First-principles data

Calculations on a surface Cu atom (bonded to 9 Cu, and to O of the adsorbate; 0.1 Å above the adsorbate-free surface's top heavy atom) beside intact adsorbed tBuOH on clean (111) surface of copper (θ = 1.14 nm⁻²) with r2SCAN+rVV10 yield a shortest Cu–Cu bond of 2.53 Å, a longest Cu-Cu bond distance of 2.56 Å and a length of the Cu-O bond to the adsorbed species of 2.16 Å.